4Hb-TaS2 [P63/mmc], Gd substituting for Ta (site 2 of 2), 25% Gd | rVV10 | density of states within about 0.4 eV of the Fermi energy: 0.635 states/eV per atom | spin polarisation near the Fermi level: 12.62 % | net magnetic moment of the simulation cell (spin only): 6.308 μ_B | largest single-site spin moment (m_max): 6.874 μ_B
HfNi6Zn intermetallic [#187] | MACE-MPA-0 (machine-learned potential) | cell volume per atom: 12.3 Å³/atom